Q: What does DFT (r2SCAN) give for interstitial chromium (Cr<sub>i</sub>) diffusion in Zr (space group P6<sub>3</sub>/mmc, no. 194) (remark: this method missed its lab check)?
A: The energy of the highest saddle above the substitutional guest is 1.74 eV.